[DFT (r2SCAN)] cubic SrTiO3 in Pm-3m, interstitial Cr (remark: a lower state may be missing): local moment on the Cr atom (charge +4, in its PAW sphere) = 1.71 μB, local moment on the Cr atom (charge +3, in its PAW sphere) = 2.48 μB, local moment on the Cr atom (charge +2, in its PAW sphere) = 3.12 μB